DFT results

orthorhombic Tl<sub>2</sub>Cs<sub>2</sub>Br<sub>3</sub>Cl<sub>3</sub> in Fmm2, #42, -0.8% uniaxial strain along [010] by r²SCAN -> electron effective mass 0.27 m0
MgGeP2 in I-42d by r2SCAN+rVV10 -> electron effective mass 0.35 m0